[r²SCAN+rVV10] CaHgSi [F-43m, cubic], (1 1 1) slab: γ_surf = 0.68 J m-2
[r²SCAN+rVV10] CsRbMgCd2Te4 [P2_12_12_1, orthorhombic], (1 0 0) slab: γ_surf = 0.14 J m-2
[GGA-PBEsol] HfTe [P-6m2, hexagonal], (10-11) slab: γ_surf = 1.19 J m-2
[r²SCAN] GeSeS [I212121], (100) surface: γ_surf = 0.40 J m-2
[r²SCAN+D4] Pt5Te6 [R-3m, rhombohedral], (0001) slab: γ_surf = 0.30 J m-2
[r²SCAN+rVV10] LiMoOBr2F3 [P-1, triclinic], (1 0 0) slab: γ_surf = 0.17 J m-2
[r²SCAN+rVV10] Ta4GeC3 [P6_3/mmc, hexagonal], (10-11) slab: γ_surf = 2.51 J m-2
[r²SCAN+rVV10] LiBiSe2 [P3m1, trigonal], (01-13) slab: γ_surf = 0.40 J m-2
[r²SCAN+rVV10] Pb3Bi2Te6 [P3_112, trigonal], (10-11) slab: γ_surf = 0.36 J m-2
[r²SCAN] La3Y9Sc7Al12SbO48 [R3, rhombohedral], (10-11) slab (remark: may be polar): γ_surf = 1.79 J m-2
[r²SCAN] Zn2Sc2O5 [R3m], (11-20) surface: γ_surf = 1.08 J m-2
[r²SCAN] BiRh3S6 [P-31c, trigonal], (0001) slab (remark: may be polar): γ_surf = 0.65 J m-2
[r²SCAN] BaSbTe3 [P2_12_12_1, orthorhombic], (1 0 0) slab: γ_surf = 0.33 J m-2
[r²SCAN+rVV10] MgPo [P63/mmc], (21-30) surface: γ_surf = 0.46 J m-2
[r²SCAN] CuMnS2 [I-42d, tetragonal], (1 1 0) slab: γ_surf = 0.60 J m-2
[r²SCAN] Ag2SiTe2Se [Cmc2_1, orthorhombic], (0 1 0) slab: γ_surf = 0.20 J m-2